We ran DFT-PBEsol on Ni<sub>3</sub>RhAl<sub>8</sub> (Pm-3m) and found that its DOS near E<sub>F</sub> (about ±0.4 eV) is 0.453 states/eV per atom, its Γ-point frequency of the computational cell's topmost phonon branch is 356.8 cm-1 and its formation energy referenced to the Fm-3m phases of RhAl<sub>2</sub> and NiAl<sub>2</sub> is 4.809 meV/atom. When the (010) Sr<sub>2</sub>Zn<sub>3</sub>O<sub>5</sub> surface (Immm) (film thickness 4.2 Å) is calculated with DFT-r2SCAN, the surface energy per unit area is 0.82 J/m2.